rhombohedral Li₇UO₆ (R3) by r²SCAN+U -> m_e* in the ab plane 5.6 m_0, electron effective mass along the c axis 2.7 m_0
monoclinic Na₃Rh₂NpS₆ (C2/m) by r2SCAN -> electron effective mass along the b axis 1.1 m_0, electron effective mass in a direction tilted 8 degrees from the a axis 1.2 m_0, electron effective mass at 8° from the normal to the ab plane 1.8 m_0